DFT results

Task: estimate the DFT-PBEsol result for tetragonal Ag$_{5}$ZrMg$_{4}$ (P4/mmm).
Answer: compression modulus 80 GPa

Task: estimate the DFT-HSE06 result for orthorhombic Al$_{4}$CuNiCo$_{2}$ (Pmm2).
Answer: frequency of the lowest Γ-point optical mode (negative values denote imaginary frequencies) 71.61 cm⁻¹

Q: What does DFT-r2SCAN give for orthorhombic NiCoPdV (Pmmm)?
A: The calculated E$_{g}$ is 0.0 eV.

Q: What does DFT-PBEsol give for tetragonal Cr$_{8}$Re (I4/mmm)?
A: The calculated E$_{g}$ is 0.0 eV.